Calculated properties

ωB97M-V//ωB97X-D3(BJ) run on gaseous SiH(PMe3), name: hydrido(trimethylphosphine)silicon (remark: not checked against measurements) finished: adiabatic electron affinity = 0.43 eV
PBE0-D3(BJ)//ωB97X-D3(BJ) run on gaseous BCl2(NMe2), name: dichloro(dimethylamino)borane (remark: not checked against measurements; the ion is at best metastable; a dipole-bound anion wouldn't show in this basis) finished: adiabatic electron affinity = -0.54 eV
ωB97M-V//ωB97X-D3(BJ) run on gaseous YCl(OiPr), name: chloro(isopropoxo)yttrium (remark: not checked against measurements) finished: adiabatic electron affinity = 1.13 eV
PBE0-D3(BJ)//ωB97X-D3(BJ) run on gaseous Bi(NH2)3, name: triamidobismuth (remark: not checked against measurements; the ion is at best metastable; a dipole-bound anion wouldn't show in this basis) finished: adiabatic electron affinity = -0.02 eV
ωB97M-V//ωB97X-D3(BJ) run on gaseous InH3(NMe3), name: trihydrido(trimethylamine)indium (remark: not checked against measurements; the ion is at best metastable; a dipole-bound anion wouldn't show in this basis) finished: adiabatic electron affinity (the anion is in loosely held pieces) = -0.25 eV
CCSD(T)//ωB97X-D3(BJ) run on gaseous AsH2(NMe2), name: (dimethylamino)arsine (remark: not checked against measurements; the ion is at best metastable) finished: adiabatic electron affinity = -0.72 eV, anion vertical detachment energy = 0.29 eV
ωB97M-V//ωB97X-D3(BJ) run on gaseous CoCl(CO), name: carbonylchlorocobalt (remark: not checked against measurements; unsure, as CCSD(T) disagrees; spin-contaminated) finished: adiabatic electron affinity = 1.63 eV
r²SCAN-D4//ωB97X-D3(BJ) run on gaseous NMe2, name: dimethylaminyl radical (remark: this method's mean absolute error is over its lab check's limit) finished: adiabatic electron affinity = 0.40 eV
r²SCAN-D4//ωB97X-D3(BJ) run on gaseous SiMe3(O2CH), name: (formato)trimethylsilane (remark: not checked against measurements; the ion is at best metastable) finished: adiabatic electron affinity = -0.76 eV, anion vertical detachment energy = 1.35 eV
CCSD(T)//ωB97X-D3(BJ) run on gaseous SiHBr2I, name: dibromoiodosilane (remark: not checked against measurements) finished: adiabatic electron affinity = 1.13 eV, anion vertical detachment energy = 2.59 eV
B2GP-PLYP-D3(BJ)//ωB97X-D3(BJ) run on gaseous SiH2(iPr), name: dihydrido(isopropyl)silicon finished: adiabatic electron affinity = 1.13 eV
B2GP-PLYP-D3(BJ)//ωB97X-D3(BJ) run on gaseous SiH2(PMe3), name: dihydrido(trimethylphosphine)silicon (remark: not checked against measurements; the ion is at best metastable; a dipole-bound anion wouldn't show in this basis) finished: adiabatic electron affinity (the anion is in loosely held pieces) = -0.45 eV
CCSD(T)//ωB97X-D3(BJ) run on gaseous HCOCl, name: formyl chloride (remark: not checked against measurements) finished: adiabatic electron affinity (the anion is in loosely held pieces) = 0.65 eV, anion vertical detachment energy (the anion is in loosely held pieces) = 3.36 eV
ωB97M-V//ωB97X-D3(BJ) run on gaseous (CH3)2CHNNN (remark: not checked against measurements) finished: adiabatic electron affinity = 0.08 eV
r²SCAN-D4//ωB97X-D3(BJ) run on gaseous AlMe2(nBu), name: butyldimethylaluminium (remark: not checked against measurements; the ion is at best metastable) finished: adiabatic electron affinity = 0.12 eV, anion vertical detachment energy = 0.83 eV
ωB97M-V//ωB97X-D3(BJ) run on gaseous AlF2(SMe2), name: (dimethyl sulfide)difluoroaluminium (remark: not checked against measurements) finished: adiabatic electron affinity (the anion is in loosely held pieces) = 1.57 eV
ωB97M-V//ωB97X-D3(BJ) run on gaseous CH2SiMe3, name: trimethylsilylmethyl radical finished: adiabatic electron affinity = 0.87 eV
CCSD(T)//ωB97X-D3(BJ) run on gaseous SeO2Cl2, name: dichlorodioxoselenium finished: adiabatic electron affinity = 3.46 eV
B2GP-PLYP-D3(BJ)//ωB97X-D3(BJ) run on gaseous ZnEt(vinyl), name: ethyl(vinyl)zinc (remark: not checked against measurements; the ion is at best metastable) finished: adiabatic electron affinity = -0.41 eV, anion vertical detachment energy = 0.23 eV
ωB97M-V//ωB97X-D3(BJ) run on gaseous SiH2(OCH2CF3), name: dihydrido(2,2,2-trifluoroethoxo)silicon (remark: not checked against measurements) finished: adiabatic electron affinity = 1.86 eV
ωB97M-V//ωB97X-D3(BJ) run on gaseous SiCl(SMe), name: chloro(methanethiolato)silicon (remark: not checked against measurements) finished: adiabatic electron affinity = 0.81 eV
PBE0-D3(BJ)//ωB97X-D3(BJ) run on gaseous CoCp, name: (cyclopentadienyl)cobalt (remark: not checked against measurements; a structure keeps a stray imaginary mode) finished: adiabatic electron affinity = 0.80 eV, anion vertical detachment energy = 0.83 eV
CCSD(T)//ωB97X-D3(BJ) run on gaseous AlH2(iBu), name: dihydrido(isobutyl)aluminium (remark: not checked against measurements) finished: adiabatic electron affinity = 0.27 eV, anion vertical detachment energy = 0.90 eV
B2GP-PLYP-D3(BJ)//ωB97X-D3(BJ) run on gaseous FeCl2(CO), name: carbonyldichloroiron (remark: not checked against measurements; spin-contaminated) finished: adiabatic electron affinity = 1.99 eV, anion vertical detachment energy = 2.70 eV
r²SCAN-D4//ωB97X-D3(BJ) run on gaseous Ta(OEt)5, name: pentaethoxotantalum (remark: not checked against measurements; the ion is at best metastable) finished: adiabatic electron affinity = -0.31 eV, anion vertical detachment energy = 0.48 eV
r²SCAN-D4//ωB97X-D3(BJ) run on gaseous SeO, name: selenium monoxide (remark: this method's mean absolute error is over its lab check's limit) finished: adiabatic electron affinity = 1.34 eV
CCSD(T)//ωB97X-D3(BJ) run on gaseous SeF4, name: selenium tetrafluoride finished: adiabatic electron affinity = 2.11 eV
ωB97M-V//ωB97X-D3(BJ) run on gaseous WHF3, name: trifluorohydridotungsten (remark: not checked against measurements; a ground state's spin is unsure) finished: adiabatic electron affinity = 1.48 eV, anion vertical detachment energy = 2.57 eV
PBE0-D3(BJ)//ωB97X-D3(BJ) run on gaseous Al(C5Me5)Me2, name: dimethyl(pentamethylcyclopentadienyl)aluminium (remark: not checked against measurements; the ion is at best metastable) finished: adiabatic electron affinity (the anion is rearranged) = -0.13 eV, anion vertical detachment energy (the anion is rearranged) = 1.00 eV
ωB97M-V//ωB97X-D3(BJ) run on gaseous AlH2(OtBu), name: (tert-butoxo)dihydridoaluminium (remark: not checked against measurements; the ion is at best metastable) finished: adiabatic electron affinity = -0.01 eV, anion vertical detachment energy = 0.79 eV
ωB97M-V//ωB97X-D3(BJ) run on gaseous Al(SH), name: (sulfanyl)aluminium (remark: not checked against measurements; more diffuse functions might bind the anion more) finished: adiabatic electron affinity = 0.16 eV, anion vertical detachment energy = 0.20 eV
B2GP-PLYP-D3(BJ)//ωB97X-D3(BJ) run on gaseous ZnMe(OEt), name: ethoxo(methyl)zinc (remark: not checked against measurements; the ion is at best metastable) finished: adiabatic electron affinity = -0.17 eV, anion vertical detachment energy = 0.70 eV